- AlCu2Y3(110) surface (No. 123), 9.7 Å slab: r2SCAN+D3(BJ)-ATM WF 3.37 eV
- InAs(001) surface (No. 136), 4.3 Å slab: PBEsol+D3(BJ) (remark: doubtful: it includes the strain energy of another functional's geometry) surface formation energy 0.69 J/m^2; vs measured: InAs (F-43m): surface energy 0.43 J/m² (single crystal, (110) face, indentation)